r²SCAN run on Li2RuO3 (C2/m), (10-1) surface finished: ionization energy = 4.38 eV
r²SCAN+rVV10 run on InSbS3(001) slab (Pnma, No. 62) finished: ionization energy = 6.18 eV
r²SCAN run on Rb2Cd2O3 (P21/c), (10-2) surface finished: ionization energy = 3.30 eV
r²SCAN run on calcite-type TiBO3(10-14) slab (R-3c, No. 167) finished: ionization energy = 4.06 eV
r²SCAN run on Mg2TeO5(100) slab (C2/c, No. 15) finished: ionization energy = 6.96 eV
r²SCAN+rVV10 run on Cs4BaCl6(11-20) slab (R-3c, No. 167) finished: ionization energy = 6.36 eV
r²SCAN+U run on Zn2MnTa2O8 (C2/c), (100) surface finished: ionization energy = 5.01 eV
r²SCAN+rVV10 run on Rb2Sn2O3(0001) slab (R-3m, No. 166) finished: ionization energy = 2.76 eV
r²SCAN+rVV10 run on TlLuTe2(0001) slab (R-3m, No. 166) finished: ionization energy = 3.73 eV
r²SCAN run on ringwoodite (Mg2SiO4), (100) surface finished: ionization energy = 7.72 eV
r²SCAN run on Li2BaGeTe4(100) slab (I-42m, No. 121) finished: ionization energy = 5.73 eV
r²SCAN+rVV10 run on Cd2Ge2As3P (C2), (101) surface finished: ionization energy = 5.19 eV